Simulation summary

amorphous Si3N4 with 4.3 NH2 and 4.3 NH per nm², reaction N-H* + Si(nPr)Cl3 → N-Si(nPr)Cl2* + HCl (Si(nPr)Cl3 = trichloro(propyl)silane), 1.16 nm² cell, gas at 10 Pa by transition-state theory on ωB97M-V//r2SCAN+rVV10 (remark: r2SCAN+rVV10 missed its lab check on sticking probabilities; its edge-sharing tetrahedra may be unusually reactive; one patch of a glass that a learned potential made; the slab has a lower form) => activation energy for reaction out of the adsorbed state from the Arrhenius equation at 250 °C 0.52 eV, base-10 logarithm of the unimolecular rate constant from the adsorbed state in s⁻¹ at 250 °C 5.5, log10 of the backward rate constant (s⁻¹) at 250 °C 8.4, log10 γ (γ = reaction probability per collision) at 250 °C -5.8
Ru(0001) with 1 ML of H in fcc hollow sites, reaction HfCl4 → HfCl3* + Cl*, 1.01 nm² surface unit cell, gas-phase pressure of 10 Pa by transition-state theory on r2SCAN+rVV10 (remark: this method missed its lab check on sticking probabilities; another reaction may be faster) => activation energy for reaction out of the adsorbed state from the Arrhenius equation at 250 °C 0.96 eV, log10(A / s⁻¹) for the reaction from the adsorbed state at 250 °C 11.8, base-10 logarithm of the unimolecular rate constant from the adsorbed state in s⁻¹ at 250 °C 2.6, log10 of the backward rate constant (s⁻¹) at 250 °C 5.9, log10 of the site-normalized forward reaction rate in s⁻¹ at 250 °C, treating the reaction as irreversible -5.6
methylated amorphous SiO2 (a model of SiOCH), with 2.8 Si-CH3 and 1.4 OH per nm², reaction [C10H22Si]H* + RuO4 → [C10H22Si]ORuO2(OH)* at a full inhibitor layer of (dimethylamino)dimethyl(octyl)silane (bound by SiMe2(nOct)(NMe2) + H* → SiC10H23* + C2H7N; 0.7 per nm²), 1.45 nm² cell, gas at 10 Pa by transition-state theory on HSE06-D3(BJ)//r2SCAN+rVV10 (remark: not checked against measurements; its electronic state is in doubt; one patch of a glass that a learned potential made; the slab may have a lower form; with estimated vibrations) => activation energy for reaction out of the adsorbed state from the Arrhenius equation at 250 °C 0.79 eV, base-10 logarithm of the unimolecular rate constant from the adsorbed state in s⁻¹ at 250 °C 4.5, log10 of the backward rate constant (s⁻¹) at 250 °C -5.5, log10 of the site-normalized forward reaction rate in s⁻¹ at 250 °C, treating the reaction as irreversible -3.3
amorphous Al₂O₃ with 7.2 OH per 100 Å² of surface, reaction OH* + PhPO3H2 → C6H6O3P* + H2O (PhPO3H2 = phenylphosphonic acid), 1.11 nm² surface unit cell, gas-phase pressure of 10 Pa by transition-state theory on rev-vdW-DF2//r2SCAN+rVV10 (remark: this method missed its lab check on sticking probabilities; includes a surface proton's move; one patch of a glass that a learned potential made; the slab has a lower form; with estimated vibrations) => activation energy for reaction out of the adsorbed state from the Arrhenius equation at 250 °C 0.56 eV, base-10 logarithm of the unimolecular rate constant from the adsorbed state in s⁻¹ at 250 °C 8.9
amorphous HfO2 with 6.7 OH per nm², carrying the product of O-H* + RuO4 → O-RuO3(OH)*, reaction RuO3(OH)* + H2 → (RuO3(OH)·H2)* (with its H-H bond parted), 1.19 nm² cell, gas at 10 Pa by transition-state theory on HSE06-D3(BJ)//r2SCAN+rVV10 (remark: not checked against measurements; one patch of a glass that a learned potential made) => activation energy for reaction out of the adsorbed state from the Arrhenius equation at 250 °C 0.09 eV, base-10 logarithm of the unimolecular rate constant from the adsorbed state in s⁻¹ at 250 °C 9.9, log10 of the backward rate constant (s⁻¹) at 250 °C -27.8, log10 γ (γ = reaction probability per collision) at 250 °C -2.2
bare Mo(110) surface, reaction SiMe3(OMe) → C4H11OSi* + H* (by C-H scission; SiMe3(OMe) = methoxytrimethylsilane), 1.12 nm² surface unit cell, gas-phase pressure of 10 Pa by transition-state theory on r2SCAN+rVV10 (remark: this method missed its lab check on sticking probabilities; with estimated vibrations) => activation energy for reaction out of the adsorbed state from the Arrhenius equation at 250 °C 0.34 eV, log10(A / s⁻¹) for the reaction from the adsorbed state at 250 °C 12.7, base-10 logarithm of the unimolecular rate constant from the adsorbed state in s⁻¹ at 250 °C 9.5, log10 of the backward rate constant (s⁻¹) at 250 °C 0.1, log10 γ (γ = reaction probability per collision) at 250 °C 0.0
bare W(110) surface, reaction MoCl5 → MoCl4* + Cl* at a full inhibitor layer of tris(dimethylamino)(methyl)silane (bound by SiMe(NMe2)3 → SiC5H15N2* + C2H6N*; 1.3 per nm²), less one molecule per cell,, 1.48 nm² surface unit cell, gas-phase pressure of 10 Pa by transition-state theory on r2SCAN+rVV10 (remark: not checked against measurements; with estimated vibrations) => activation energy for reaction out of the adsorbed state from the Arrhenius equation at 400 °C 0.49 eV, log10(A / s⁻¹) for the reaction from the adsorbed state at 400 °C 13.2, base-10 logarithm of the unimolecular rate constant from the adsorbed state in s⁻¹ at 400 °C 9.5, log10 of the site-normalized forward reaction rate in s⁻¹ at 400 °C, treating the reaction as irreversible 4.1
a-Ta₂O₅ (4.7 OH/nm²) after the reaction O-H* + Ru(tmm)(CO)₃ → O-Ru(CO)₃(tmm·H)*, reaction Ru(CO)3(tmm·H)* + H2 → RuH(CO)3(tmm·H)* + H* (with that H on an atom that held the fragment, and then RuC7H8O3 leaves to the gas), 1.27 nm² surface unit cell, gas-phase pressure of 10 Pa by transition-state theory on HSE06-D3(BJ)//r2SCAN+rVV10 (remark: not checked against measurements; one patch of a glass that a learned potential made; the slab has a lower form) => activation energy for reaction out of the adsorbed state from the Arrhenius equation at 250 °C 1.08 eV, base-10 logarithm of the unimolecular rate constant from the adsorbed state in s⁻¹ at 250 °C 0.9, log10 of the backward rate constant (s⁻¹) at 250 °C -2.2, E_a,des of the gaseous product at 250 °C (Arrhenius) 1.16 eV, log10 of the desorption rate constant of the gaseous product in s⁻¹ at 250 °C 8.0, log10 γ (γ = reaction probability per collision) at 250 °C -9.4